rev-vdW-DF2 run on SiMe4 adsorbed on Ru(0001), with a quarter layer of O in hcp hollows (2×2), coverage 0.99 per nm², intact (remark: not checked against measurements) finished: energy of adsorption, negative when adsorption is favorable = -0.65 eV
optB88-vdW//rev-vdW-DF2 run on BH₂F adsorbed on the Rh (111) facet (remark: the same calculation in rev-vdW-DF2 missed its lab check; some starts fell apart, so it may be short-lived) finished: Ead (negative = bound) = -0.14 eV, formation energy relative to BH₃(g), HF(g) and H₂(g) = -1.60 eV
r²SCAN+rVV10//rev-vdW-DF2 run on AlH3(N(CH3)3) adsorbed on Al/Ni-terminated NiAl(110) precovered with 12.8 Al per nm², 0.94 nm² cell (remark: the same calculation in rev-vdW-DF2 missed its lab check on clean surfaces) finished: Ead (negative = bound) = -1.23 eV, coverage-induced change in adsorption energy from the clean surface (positive if weaker) = 1.11 eV
r²SCAN+rVV10//rev-vdW-DF2 run on CH₃OH on Ir(111) in the presence of preadsorbed EtCp (1.9 ligands/nm²), 1.61 nm² cell (remark: the same calculation in rev-vdW-DF2 missed its lab check on clean surfaces) finished: Ead (negative = bound) = -0.67 eV
rev-vdW-DF2 run on HBr adsorbed on the W (110) facet (remark: this method missed its lab check) finished: Ead (negative = bound) = -0.45 eV
RPBE-D3//r²SCAN+rVV10 run on atomic F adsorbed on hydroxylated β-Ga2O3(010), with 5.8 terminal OH and 5.8 bridging OH per nm², coverage 0.73 per nm² (remark: not checked against measurements; a bond of the surface opens) finished: energy of adsorption, negative when adsorption is favorable = -2.14 eV, ΔE_ads relative to ½ F₂(g) = -1.16 eV
r²SCAN+rVV10 run on Sn(NMe2)4 adsorbed on α-cristobalite SiO2(101) with 4.9 single silanols per nm², coverage 0.61 per nm², intact (remark: this method missed its lab check) finished: energy of adsorption, negative when adsorption is favorable = -1.36 eV
r²SCAN+rVV10 run on adsorbed CH₃ on clean TiN(100), coverage 0.86 per nm², intact (remark: this method missed its lab check) finished: energy of adsorption, negative when adsorption is favorable = -1.87 eV
r²SCAN+rVV10 run on SiPh(OMe)3 adsorbed on bare β-Mo2N(001), coverage 0.69 per nm², intact (remark: this method missed its lab check; the surface is metastable, as it has a lower form) finished: energy of adsorption, negative when adsorption is favorable = -4.51 eV
r²SCAN+rVV10//rev-vdW-DF2 run on CH₃CH(CH₃)NC(CH₃)NC(CH₃)CH₃ adsorbed on the Cu (111) facet (remark: the same calculation in rev-vdW-DF2 missed its lab check) finished: Ead (negative = bound) = -1.54 eV, formation energy relative to CH₄(g), NH₃(g) and H₂(g) = 7.41 eV
rev-vdW-DF2 run on Al(CH3CH(CH2)CH3)2(EtCp) adsorbed on Al/Ir-terminated IrAl(110) (remark: this method missed its lab check) finished: Ead (negative = bound) = -3.36 eV, formation energy E_f with respect to solid aluminum and gaseous CH₄ and H₂ = 8.68 eV
r²SCAN+rVV10 run on N₂O on H-terminated 4H-SiC(0001), all top-layer Si dangling bonds capped by H, coverage 1.02 per nm², intact (remark: not checked against measurements; at best metastable, as a reacted form is lower in r2SCAN+rVV10) finished: energy of adsorption, negative when adsorption is favorable = -0.13 eV
ωB97M-V//r²SCAN+rVV10 run on adsorbed HCl on β-Si₃N₄(0001) terminated with 6.0 Cl plus 6.0 NH per nm², coverage 0.67 per nm², intact (remark: not checked against measurements) finished: energy of adsorption, negative when adsorption is favorable = -0.16 eV
RPBE-D3//r²SCAN+rVV10 run on SiF₂ bound to hydroxylated α-Al₂O₃(0001), areal density of bridging OH 15.3/nm², coverage 0.73 per nm², intact (remark: not checked against measurements) finished: energy of adsorption, negative when adsorption is favorable = -1.23 eV
optB88-vdW//rev-vdW-DF2 run on CoH(PF₃)₄ adsorbed on the Co (0001) facet (remark: the same calculation in rev-vdW-DF2 missed its lab check) finished: Ead (negative = bound) = -0.78 eV, formation energy (reference phases: Co(s), HF(g), PH₃(g), H₂(g)) = -8.98 eV
optB88-vdW//rev-vdW-DF2 run on SiF₂ adspecies on the Si termination of tetragonal WSi₂(112) (remark: the same calculation in rev-vdW-DF2 missed its lab check) finished: Ead (negative = bound) = -1.83 eV, formation energy relative to HF(g), SiH₄(g) and H₂(g) = -3.02 eV
r²SCAN+rVV10 run on CF4 adsorbed on Si0.5Ge0.5(100)-(2×1), with one H on each dimer atom, coverage 0.82 per nm², intact (remark: not checked against measurements; one random arrangement of the alloy) finished: energy of adsorption, negative when adsorption is favorable = -0.19 eV
optB88-vdW//rev-vdW-DF2 run on SiF₃I on Ni/Si-terminated NiSi(111) (remark: the same calculation in rev-vdW-DF2 missed its lab check) finished: Ead (negative = bound) = -0.48 eV, formation energy relative to HF(g), SiH₄(g), HI(g) and H₂(g) = -5.07 eV
RPBE-D3//r²SCAN+rVV10 run on Si(OEt)4 adsorbed on fluorinated monoclinic ZrO2(-111), with 18.0 F per nm², coverage 0.75 per nm², intact (remark: not checked against measurements; the surface is metastable, as it has a lower form; a bond of the surface opens) finished: energy of adsorption, negative when adsorption is favorable = -2.24 eV
HSE06-D3//r²SCAN+rVV10 run on NH2 adsorbed on Si(110), with one H on each top Si atom, coverage 0.80 per nm², intact (remark: not checked against measurements; at best metastable, as a reacted form is lower in r2SCAN+rVV10; a bond of the surface opens) finished: energy of adsorption, negative when adsorption is favorable = -1.38 eV
r²SCAN+rVV10 run on ZnMe2 adsorbed on bare anatase TiO2(101), coverage 0.86 per nm², intact (remark: not checked against measurements) finished: energy of adsorption, negative when adsorption is favorable = -0.84 eV
r²SCAN+rVV10//rev-vdW-DF2 run on CH₃ adsorbed on θ-CuAl₂(001) with Al termination (remark: the same calculation in rev-vdW-DF2 missed its lab check) finished: Ead (negative = bound) = -2.11 eV, formation energy (reference species: CH₄(g), H₂(g)) = 0.24 eV
RPBE-D3//r²SCAN+rVV10 run on SiH₃Cl on fluorinated m-HfO₂(-111), surface F density 18.3 × 10¹⁴ cm⁻², coverage 0.76 per nm², intact (remark: not checked against measurements; the surface is metastable, as it has a lower form) finished: energy of adsorption, negative when adsorption is favorable = -0.24 eV
ωB97M-V//r²SCAN+rVV10 run on H₂S on an isolated monolayer of WSe₂, coverage 0.66 per nm², intact (remark: not checked against measurements) finished: energy of adsorption, negative when adsorption is favorable = -0.19 eV
optB88-vdW//rev-vdW-DF2 run on Al(CH3CH(CH2)CH3)F2 adsorbed on Al-terminated Al3Ti(110) (remark: the same calculation in rev-vdW-DF2 missed its lab check) finished: Ead (negative = bound) = -2.05 eV, formation energy (reference phases: Al(s), CH₄(g), HF(g), H₂(g)) = -2.46 eV
r²SCAN+rVV10//rev-vdW-DF2 run on H-precovered Mo(110) (5.3 H per nm²) with adsorbed MoO₂Br₂, 1.12 nm² cell (remark: the same calculation in rev-vdW-DF2 missed its lab check on clean surfaces; it may split as it lands) finished: Ead (negative = bound) = -5.95 eV, coverage-induced change in adsorption energy from the clean surface (positive if weaker) = 0.10 eV
r²SCAN+rVV10 run on HfCp2Me2 adsorbed on diamond(100)-(2×1), with one H on each dimer atom, coverage 0.99 per nm², intact (remark: not checked against measurements) finished: energy of adsorption, negative when adsorption is favorable = -0.62 eV
r²SCAN+rVV10 run on HBr on bare CoSi₂(111) terminated by a Si-Co-Si trilayer, coverage 0.91 per nm², intact (remark: not checked against measurements; at best metastable, as a reacted form is lower in r2SCAN+rVV10) finished: energy of adsorption, negative when adsorption is favorable = -0.23 eV
optB88-vdW//rev-vdW-DF2 run on H2O adsorbed on Pt(111) (remark: the same calculation in rev-vdW-DF2 missed its lab check) finished: Ead (negative = bound) = -0.41 eV
RPBE-D3//r²SCAN+rVV10 run on adsorbed HBr on clean MgO(100), coverage 0.71 per nm², intact (remark: not checked against measurements; at best metastable, as a reacted form is lower in r2SCAN+rVV10) finished: energy of adsorption, negative when adsorption is favorable = -0.27 eV
HSE06-D3//r²SCAN+rVV10 run on InMe3 adsorbed on GaN(0001), with OH on three in four of the top Ga atoms and H2O on the rest, coverage 0.95 per nm², intact (remark: not checked against measurements; the slab has an unscreened polarization field; the surface is metastable, as it has a lower form; a bond of the surface opens) finished: energy of adsorption, negative when adsorption is favorable = -0.96 eV
RPBE//rev-vdW-DF2 run on SiBr₃N(CH₃)₂ on Si-terminated TaSi₂(10-12) (remark: the same calculation in rev-vdW-DF2 missed its lab check) finished: Ead (negative = bound) = 0.41 eV, ΔEf (references: CH₄(g), NH₃(g), SiH₄(g), HBr(g), H₂(g)) = 0.34 eV